Computed values

DFT-r2SCAN predicts that Pd3B2 [R-3c] has a density of 9.51 g/cm3, a decomposition energy (negative if stable) of 103 meV/atom, a cohesive energy of the solid of 5.08 eV per atom and a density of states at the Fermi level of 0.17 per eV per atom.
DFT-r2SCAN predicts that Li2BiInS4 [P2/c] has a ΔH_f of -0.94 eV per atom.
DFT-r2SCAN gives YZr2Co2NiSb3 [P3m1] a bulk modulus of 125 GPa.
r2SCAN, quasi-harmonic to first order predicts that BeHfO3 [R-3c] has an average linear CTE at 300 K (r2SCAN) of 2.7 ppm/°C, an average linear thermal expansion coefficient from 300 to 1000 K calculated with r2SCAN of 4.0 ppm/°C, a mode-averaged Grüneisen parameter at 300 K calculated with the r²SCAN functional of 0.63 and an isochoric temperature derivative of pressure at 300 K from r2SCAN of 1.69 MPa/K.